Calculated properties

r²SCAN+rVV10 with HSE06 band edges gives the BaF₂(111)/SrCN₂(01-12) heterojunction a VBO (BaF₂ relative to SrCN₂) of -3.91 eV and a CBO (BaF₂ relative to SrCN₂) of 0.52 eV.
r²SCAN+rVV10 predicts that Rh(100) deposited on Bi₁₂GeO₂₀(100) has a shortest nearest-neighbour distance across the interface of 1.97 Å and an interface dipole of 1.29 eV.
r²SCAN+rVV10 predicts that the single-layer BiOBr/Hf(0001) interface has an unrelaxed work of separation W_sep of 0.826 J m-2, an interfacial spacing of 2.323 Å, a work function Φ of the contact of 4.578 eV and a vacuum level shift on adding the 2D layer of -0.398 eV.
r²SCAN+rVV10 gives Y₂C₃(100) deposited on SnO(001) a shortest nearest-neighbour distance across the interface of 3.11 Å and an interface dipole of -0.95 eV.
r²SCAN with HSE06 band edges predicts that Er₃Si₅/ZnTe(001) (remark: this method failed a lab check: a barrier's change between two contacts on one III–V crystal; this method failed a lab check: a barrier's change between two nitrides or other such compounds on Si or Ge; 4f levels left out) has an electron Schottky barrier of 0.81 eV and a hole Schottky barrier of 1.15 eV.
dielectric-dependent PBE0 gives amorphous Ge0.8Ba0.2O1.8 on GaN (remark: a learned potential made the glass) a calculated insulator band gap of 6.014 eV.
r²SCAN with hybrid band edges gives Si₀.₇Al₀.₃O₁.₈₅ in contact with GaN (remark: a learned potential made the glass) a VBO (GaN relative to Si₀.₇Al₀.₃O₁.₈₅) of 1.79 eV.
r²SCAN+rVV10 predicts that Cu₃PSe₄(010) deposited on FeSi₂(110) has a work of separation of 1.37 J m-2, a shortest nearest-neighbour distance across the interface of 2.34 Å and an interface dipole of -0.28 eV.
r²SCAN+rVV10 predicts that BaNb₄O₆(100) deposited on NaYS₂(10-14) has a shortest nearest-neighbour distance across the interface of 2.41 Å and an interface dipole of -0.27 eV.
r²SCAN with HSE06 band edges predicts that HfRh/In₂AsP(110) (remark: this method failed its lab check) has an electron Schottky barrier of -0.16 eV and a hole Schottky barrier of 0.91 eV.
r²SCAN gives largely disordered AgMg on top of HfO₂, with 7 O/nm² at the interface (remark: a learned potential made the glass; this method failed its lab check) an effective metal work function of 3.868 eV.
r²SCAN+rVV10 predicts that I-42d CuInSe2(110) on I-42d CuGaSe2(110) has a VBO (CuInSe₂ relative to CuGaSe₂) of 0.05 eV.
a dielectric-dependent hybrid+SOC gives the β-Ga1.5Al0.5O3/β-Al1.25In0.25Ga0.5O3 interface, strained to β-Ga1.5Al0.5O3 (010) a CBO (β-Al1.25In0.25Ga0.5O3 relative to β-Ga1.5Al0.5O3) of 0.252 eV, a calculated E_g(β-Ga1.5Al0.5O3) of 5.583 eV and a calculated E_g(β-Al₁.₂₅In₀.₂₅Ga₀.₅O₃) of 6.022 eV.
r²SCAN+rVV10 gives F-43m AlAs(100) on C2/m Al2O3(100) a work of separation of 0.76 J m-2, a shortest nearest-neighbour distance across the interface of 1.88 Å and an interface dipole of 1.64 eV.
r²SCAN+rVV10 gives Os(0001) on Si2N2O(110) (sinoite structure) (remark: this method failed its lab check) a work of separation of 2.23 J m-2, a work of adhesion (capped at twice the metal surface energy) of 2.23 J m-2 and a contact angle θ of 113 °.
HSE06+SOC predicts that In0.625Ga0.375Sb/In0.875Al0.125Sb on InAs0.25Sb0.75(001) (remark: a layer has next to no gap) has a CBO (In₀.₈₇₅Al₀.₁₂₅Sb relative to In₀.₆₂₅Ga₀.₃₇₅Sb) of 0.232 eV, a VBO (In₀.₆₂₅Ga₀.₃₇₅Sb relative to In₀.₈₇₅Al₀.₁₂₅Sb) of 0.050 eV, a calculated E_g(In₀.₆₂₅Ga₀.₃₇₅Sb) of 0.042 eV and a calculated E_g(In₀.₈₇₅Al₀.₁₂₅Sb) of 0.323 eV.
HSE06+SOC predicts that the Al₀.₃₇₅Ga₀.₆₂₅As₀.₈₇₅P₀.₁₂₅/In₀.₃₁₂₅Al₀.₁₂₅Ga₀.₅₆₂₅P interface, strained to GaAs (001) has a CBO (In₀.₃₁₂₅Al₀.₁₂₅Ga₀.₅₆₂₅P relative to Al₀.₃₇₅Ga₀.₆₂₅As₀.₈₇₅P₀.₁₂₅) of -0.112 eV, a VBO (Al₀.₃₇₅Ga₀.₆₂₅As₀.₈₇₅P₀.₁₂₅ relative to In₀.₃₁₂₅Al₀.₁₂₅Ga₀.₅₆₂₅P) of 0.231 eV, a calculated E_g(Al₀.₃₇₅Ga₀.₆₂₅As₀.₈₇₅P₀.₁₂₅) of 1.904 eV and a calculated E_g(In₀.₃₁₂₅Al₀.₁₂₅Ga₀.₅₆₂₅P) of 2.023 eV.
r²SCAN predicts that W₂B/Si(100) has an interface energy E_int of 1.60 J m-2.
r²SCAN+rVV10 with HSE06 band edges gives the single-layer WSi₂N₄/Rh(111) interface (remark: this method failed a lab check: a barrier's change between two contacts, against spectra) an electron Schottky barrier of 1.375 eV and a hole Schottky barrier of 1.32 eV.
r²SCAN+rVV10 with HSE06 band edges predicts that Cmcm Ca3VN3(100) on I-42m Zr3GeO8(001) has a VBO (Ca₃VN₃ relative to Zr₃GeO₈) of 4.24 eV and a CBO (Ca₃VN₃ relative to Zr₃GeO₈) of 0.43 eV.
r²SCAN+rVV10 predicts that Cd(0001) on ZrO2(210) (polar orthorhombic hafnia structure) (remark: this method failed a lab check: a work of adhesion's change between two substrates) has a work of separation of 0.70 J m-2, a work of adhesion (capped at twice the metal surface energy) of 0.70 J m-2 and a contact angle θ of 58 °.
r²SCAN with hybrid band edges gives Zr₀.₈Ho₀.₂O₁.₉ in contact with 4H-SiC (remark: a learned potential made the glass; 4f levels left out) a VBO (4H-SiC relative to Zr₀.₈Ho₀.₂O₁.₉) of 2.196 eV.
r²SCAN with HSE06 band edges predicts that ErSi/Si(100), with interfacial Se (remark: this method failed its lab check; 4f levels left out) has an electron Schottky barrier of 0.36 eV and a hole Schottky barrier of 0.76 eV.
r²SCAN+rVV10 with HSE06 band edges gives the CdZnTe₂(100) [zincblende (110)]/BaSrTi₂O₆(100) [perovskite (110)] heterojunction a VBO (CdZnTe₂ relative to BaSrTi₂O₆) of 2.70 eV and a CBO (CdZnTe₂ relative to BaSrTi₂O₆) of 0.92 eV.